r2SCAN meta-GGA predicts that MgB4O7 (magnesium tetraborate) (space group #31) has a formation energy of -2.61 eV/atom.

r2SCAN meta-GGA gives TiMn6Ge6 (space group #35) a magnetic moment of 1.20 μB/atom.